* NaCrF6 (space group R-3), (011) surface: r²SCAN+U specific surface energy 0.1 J/m^2
* monoclinic FeInGaO₄ (space group P2/m): r²SCAN+U theoretical band-gap energy 0.3 eV
* Ba15CdPt8O24 (space group Pm): r2SCAN meta-GGA average volume per atom 17 Å³ per atom
* monoclinic WO₃ (tungstic oxide) (space group P2₁/c), (100) face, on: cation: r²SCAN+U E_ads(H₂O) on a metal or metalloid ion -0.94 eV, E_ads(NH₃) on a metal or metalloid ion -1.31 eV, cation-site adsorption energy of H₂O relative to that of NH₃ 0.36 eV
* (10-10) trigonal CaGe₄O₉ surface (space group P321): r2SCAN meta-GGA (remark: perhaps lowered by a distortion) specific surface energy 1.0 J/m^2
* orthorhombic BeGe₂O₅ (space group Pnnm): r2SCAN meta-GGA density ρ 4.68 g/cc, formation energy with respect to competing phases 49 meV/atom, crystal binding energy relative to isolated atoms 5.29 eV atom⁻¹
* (001) orthorhombic TiTa₂Si₆ surface (space group C222): r2SCAN meta-GGA (remark: on the TaSi2 side of (001), with the saddle 0.38 eV below the gas) H₂ dissociation barrier starting from the gas-phase molecule at the r2SCAN level 0 eV
* cubic MnOs (space group Pm-3m): r2SCAN meta-GGA maximum on-site magnetic moment 3.26 μB, volume magnetization μ0M 1.31 T, modulus of the electron spin polarization P(EF) 81 %, energy gain of the FM state over the most stable alternative spin configuration 72.5 meV per magnetic atom
* NaZn6Mo16TcO56 (space group P1), (010) surface: r2SCAN meta-GGA specific surface energy 0.2 J/m^2
* monoclinic Ag₃SbS₄ (space group C2): r²SCAN+rVV10 density ρ 5.14 g/cc, formation energy with respect to competing phases 36 meV/atom, crystal binding energy relative to isolated atoms 3.21 eV atom⁻¹
* (10-10) hexagonal PdReN₂ surface (space group P6₃/mmc): r2SCAN meta-GGA specific surface energy 2.5 J/m^2
* tetragonal Mg₂ZnN₂ (space group I4/mmm), ion: He, by: interstitial, directions: 1: r²SCAN (on a learned potential's structures, which DFT didn't relax again where its forces were small, with any size correction from that potential's own relaxations) Em (He_i, lowest-barrier path) 0.69 eV
* (110) monoclinic Li₂Ag₈Pb₅Mg₅S₂₀ surface (space group C2): r²SCAN+rVV10 (remark: may be polar) specific surface energy 0.5 J/m^2
* orthorhombic CdAl₂O₄ (cadmium aluminum oxide) (space group Pnma): HSE06 hybrid DFT theoretical smallest direct gap 4.45 eV, theoretical fundamental gap including spin–orbit effects 4.44 eV
* orthorhombic HfCo₃ (space group Cmcm): r2SCAN meta-GGA E_f -0.1 eV atom⁻¹
* cubic La₃BiO (space group Pm-3m): r²SCAN+rVV10 E_f -1.7 eV atom⁻¹